DFT results

RPBE run on Th₂Co₂In (201) surface [P4/mbm] finished: RPBE molecular adsorption energy of N₂ = -0.53 eV